Relaxed structures from a DFT study of these cases:
- the sublimation Ho(O2CtBu)3(s) → Ho(O2CtBu)3(g); chain structure, an ordered model of a disordered crystal
- the sublimation 2 Ho(O2CtBu)3(s) → Ho2C30H54O12(g); chain structure, an ordered model of a disordered crystal
- gaseous Ho(O2CtBu)3 in the saturated vapor over solid Ho(O2CtBu)3; chain structure, an ordered model of a disordered crystal
- gaseous Ho2C30H54O12 in the saturated vapor over solid Ho(O2CtBu)3; chain structure, an ordered model of a disordered crystal
- gaseous Ho2C30H54O12, the dimer of Ho(O2CtBu)3; an ordered model of a disordered crystal

They can include metastable forms, forms that only their symmetry keeps from distorting, and reference structures, such as a clean host or a free molecule. Many lattices were held, and may come from another functional.

The crystal (Ho2C30H54O12), relaxed in rev-vdW-DF2 with the lattice free:
{"group": "P6_3/m", "cell": {"a": 10.295, "c": 9.723}, "sites": [["C", "6h", 0.0243, 0.3609, 0.25], ["C", "6h", 0.0485, 0.8104, 0.75], ["C", "6h", 0.1046, 0.6034, 0.75], ["C", "12i", 0.1204, 0.4263, 0.1204], ["H", "6h", 0.0574, 0.4807, 0.75], ["H", "12i", 0.0528, 0.3844, 0.0262], ["H", "12i", 0.1739, 0.5495, 0.1222], ["H", "12i", 0.1755, 0.6497, 0.6579], ["H", "12i", 0.187, 0.7909, 0.1152], ["Ho", "2b", 0, 0, 0], ["O", "12i", 0.0795, 0.8793, 0.6353]]}

A free molecule (15 C, 27 H, 1 Ho and 6 O atoms), relaxed in rev-vdW-DF2:
49
pbc="F F F"
H 0.095 0.745 -4.856
H -1.324 -0.316 -4.737
H -1.409 1.171 -5.721
H -3.403 2.061 -2.643
H -3.407 0.463 -3.439
H -3.462 1.945 -4.427
H 0.076 3.055 -3.729
H -1.427 3.457 -4.6
H -1.368 3.58 -2.817
H 4.692 0.827 1.084
H 4.329 2.357 0.259
H 5.192 2.375 1.821
H 1.719 3.518 2.753
H 2.579 3.97 1.256
H 3.454 3.951 2.809
H 3.461 0.203 3.248
H 3.975 1.749 3.97
H 2.24 1.32 3.925
H -0.285 -4.859 0.338
H 0.401 -4.483 1.933
H -0.978 -5.609 1.803
H -2.566 -2.464 3.154
H -0.953 -3.076 3.615
H -2.319 -4.21 3.454
H -2.615 -3.987 -0.302
H -3.288 -4.747 1.164
H -3.541 -3.002 0.867
O -1.298 1.491 -1.166
O 0.742 1.36 1.669
O -1.62 -1.143 1.098
O -0.144 -0.039 -2.291
O 2.201 0.579 0.187
O 0.185 -2.224 0.384
C -0.952 0.961 -2.292
C 1.957 1.274 1.241
C -0.952 -2.242 0.986
Ho -0.008 0.02 -0.007
C -1.003 0.734 -4.795
C -3.039 1.498 -3.513
C -1.023 2.999 -3.683
C 4.399 1.874 1.245
C 2.676 3.442 2.218
C 3.189 1.263 3.372
C -0.536 -4.687 1.394
C -1.863 -3.3 3.035
C -2.825 -3.829 0.768
C -1.501 1.536 -3.59
C 3.074 1.971 2.006
C -1.529 -3.532 1.55

A free molecule (15 C, 27 H, 1 Ho and 6 O atoms), relaxed in rev-vdW-DF2:
49
pbc="F F F"
H -4.471 -0.318 -1.502
H -3.678 -0.395 -3.1
H -5.008 -1.517 -2.716
H -1.933 -3.702 -2.492
H -2.161 -2.395 -3.672
H -3.514 -3.498 -3.296
H -4.143 -2.192 0.188
H -4.671 -3.39 -1.03
H -3.104 -3.592 -0.204
H 1.534 0.816 4.628
H -0.059 0.074 4.882
H 1.351 -0.507 5.812
H 0.792 -3.246 3.274
H -0.51 -2.323 4.079
H 0.894 -2.886 5.022
H 3.41 -0.533 3.481
H 3.187 -1.847 4.663
H 3.08 -2.191 2.912
H 3.164 3.723 -0.354
H 3.807 2.52 -1.506
H 3.727 4.247 -1.961
H 0.915 2.68 -3.93
H 2.493 1.91 -3.598
H 2.413 3.638 -4.051
H 0.877 4.821 -0.807
H 1.475 5.345 -2.405
H -0.034 4.399 -2.271
O -2.188 -0.427 -0.187
O 0.172 0.37 2.25
O 1.719 0.936 -1.24
O -0.759 -1.467 -1.533
O 1.169 -1.392 1.336
O 0.012 2.236 -0.665
C -1.966 -1.276 -1.134
C 0.873 -0.7 2.385
C 1.141 2.09 -1.263
Ho 0.029 0.044 -0.008
C -4.133 -0.996 -2.298
C -2.653 -2.961 -2.868
C -3.802 -2.849 -0.623
C 1.019 -0.135 4.83
C 0.577 -2.491 4.044
C 2.847 -1.455 3.693
C 3.213 3.44 -1.417
C 1.912 2.836 -3.487
C 0.978 4.527 -1.861
C -3.134 -2.034 -1.749
C 1.334 -1.177 3.755
C 1.802 3.244 -2.004

A free molecule (30 C, 54 H, 2 Ho and 12 O atoms), relaxed in rev-vdW-DF2:
98
pbc="F F F"
H -0.654 -4.032 3.392
H -0.246 -3.932 1.651
H 0.741 -4.939 2.745
H 2.894 -1.907 2.054
H 1.844 -2.764 0.887
H 2.86 -3.689 2.024
H 0.885 -2.921 5.119
H 2.27 -3.843 4.458
H 2.345 -2.063 4.59
H 1.948 4.503 1.972
H 1.149 3.083 2.712
H 2.698 3.682 3.367
H 3.619 0.517 1.509
H 2.152 0.784 2.496
H 3.739 1.353 3.078
H 4.12 4.182 0.641
H 4.851 3.358 2.052
H 4.817 2.561 0.452
H 2.292 -1.389 -4.566
H 2.217 0.116 -3.6
H 3.79 -0.5 -4.177
H 3.762 -1.289 -0.476
H 3.14 0.192 -1.265
H 4.698 -0.506 -1.775
H 3.296 -3.511 -3.527
H 4.791 -2.601 -3.151
H 3.916 -3.481 -1.865
H -1.96 3.198 -5.081
H -2.574 4.476 -3.999
H -0.986 4.661 -4.793
H -0.05 3.883 -1.225
H -1.459 4.894 -1.73
H 0.126 5.056 -2.543
H 0.048 1.682 -4.257
H 0.948 3.219 -4.153
H 0.885 2.155 -2.739
H -4.803 -3.966 -1.149
H -4.86 -3.402 -2.84
H -4.019 -4.923 -2.431
H -1.167 -2.549 -3.089
H -2.732 -2.548 -3.991
H -1.916 -4.082 -3.571
H -2.508 -3.84 0.162
H -1.888 -4.906 -1.128
H -1.034 -3.397 -0.765
H -4.022 3.679 3.031
H -5.174 2.342 3.299
H -4.072 2.851 4.608
H -2.54 -0.395 3.476
H -4.319 -0.074 3.523
H -3.252 0.475 4.848
H -1.448 3.124 2.824
H -1.612 2.43 4.46
H -0.918 1.441 3.162
O -0.142 -0.899 3.823
O 2.332 2.975 -0.84
O 1.122 -3.152 -2.102
O -3.166 2.581 -2.35
O -4.202 -1.083 -1.917
O -4.402 1.382 1.028
O -0.068 -1.185 1.599
O 0.972 1.665 0.374
O 0.85 -0.999 -1.527
O -1.47 1.279 -1.821
O -2.358 -1.079 -0.711
O -2.214 1.209 0.836
C 0.25 -1.527 2.835
C 2.049 2.418 0.224
C 1.563 -2.003 -2.011
C -1.899 2.343 -2.427
C -3.174 -1.731 -1.48
C -3.242 1.431 1.594
Ho -3.569 0.853 -0.983
C 0.175 -3.997 2.666
C 2.241 -2.784 1.913
C 1.684 -2.914 4.365
C 2.121 3.521 2.442
C 3.109 1.226 2.182
C 4.252 3.211 1.138
C 2.802 -0.796 -3.789
C 3.679 -0.752 -1.435
C 3.792 -2.879 -2.777
C -1.671 3.941 -4.322
C -0.571 4.343 -2.077
C 0.304 2.524 -3.594
C -4.232 -3.899 -2.089
C -2.131 -3.06 -3.224
C -2.03 -3.856 -0.83
C -4.161 2.702 3.522
C -3.321 0.325 3.759
C -1.677 2.204 3.385
C 1.107 -2.802 2.951
C 2.901 2.586 1.497
C 2.974 -1.616 -2.494
C -0.954 3.276 -3.138
C -2.904 -3.158 -1.881
C -3.09 1.696 3.07
Ho -0.26 0.034 -0.088

A free molecule (30 C, 54 H, 2 Ho and 12 O atoms), relaxed in rev-vdW-DF2:
98
pbc="F F F"
H -0.594 -2.461 3.353
H -1.983 -1.923 4.346
H -1.763 -3.654 3.982
H -4.613 -2.712 1.714
H -4.384 -2.076 3.356
H -4.091 -3.806 3.027
H -0.929 -3.38 1.051
H -2.177 -4.525 1.575
H -2.552 -3.363 0.276
H 2.284 -3.251 4.216
H 2.501 -4.432 2.905
H 3.829 -4.131 4.062
H 4.975 -2.374 0.921
H 4.067 -3.914 0.944
H 5.395 -3.644 2.107
H 3.603 -1.032 4.17
H 5.127 -1.938 3.985
H 4.681 -0.679 2.795
H 2.404 -0.197 -4.545
H 3.797 0.061 -3.469
H 3.953 -1.012 -4.889
H 3.802 -3.415 -1.98
H 4.608 -1.82 -1.929
H 4.799 -2.868 -3.362
H 1.25 -2.503 -4.609
H 2.817 -3.298 -4.905
H 1.807 -3.798 -3.516
H 2.668 2.519 1.053
H 2.992 1.576 -0.422
H 3.681 3.21 -0.243
H 1.908 2.236 -2.636
H 2.642 3.858 -2.484
H 0.878 3.698 -2.729
H 1.187 4.641 0.917
H 2.227 5.262 -0.393
H 0.463 5.106 -0.649
H -4.341 -1.146 -3.471
H -3.769 0.378 -4.182
H -3.498 -1.165 -5.043
H -0.088 -0.253 -3.664
H -1.289 0.886 -4.327
H -0.982 -0.663 -5.16
H -2.635 -2.862 -2.575
H -1.831 -2.851 -4.163
H -0.887 -2.519 -2.685
H -4.164 3.644 4.269
H -2.429 4.057 4.301
H -3.661 5.34 4.492
H -2.364 5.851 0.98
H -1.383 5.373 2.396
H -2.63 6.645 2.557
H -5.595 4.326 2.232
H -5.102 6.02 2.505
H -4.858 5.253 0.909
O -3.357 -0.431 1.34
O 1.311 -2.45 1.681
O 1.332 -2.376 -1.41
O -0.811 2.795 -0.891
O -3.047 0.696 -1.7
O -1.975 2.716 2.14
O -1.166 -0.614 1.566
O 2.706 -0.804 1.149
O 1.796 -0.239 -1.794
O 0.332 1.386 0.367
O -1.244 -0.46 -1.142
O -3.692 2.898 0.74
C -2.363 -1.114 1.723
C 2.468 -1.901 1.782
C 1.937 -1.473 -2.106
C 0.305 2.432 -0.416
C -2.183 -0.178 -2.002
C -3.033 3.343 1.748
Ho -2.107 1.291 0.357
C -1.656 -2.637 3.574
C -3.991 -2.789 2.616
C -2.009 -3.494 1.226
C 3.01 -3.659 3.496
C 4.563 -3.157 1.573
C 4.29 -1.482 3.435
C 3.276 -0.687 -4.084
C 4.092 -2.541 -2.583
C 2.134 -2.939 -4.119
C 2.796 2.587 -0.037
C 1.755 3.251 -2.241
C 1.341 4.646 -0.174
C -3.528 -0.686 -4.052
C -1.06 -0.18 -4.173
C -1.857 -2.363 -3.176
C -3.419 4.4 3.972
C -2.385 5.688 2.07
C -4.832 5.083 1.994
C -2.518 -2.509 2.305
C 3.577 -2.555 2.597
C 2.855 -1.898 -3.247
C 1.572 3.217 -0.709
C -2.177 -0.87 -3.355
C -3.443 4.63 2.452
Ho 0.654 -0.854 0.143
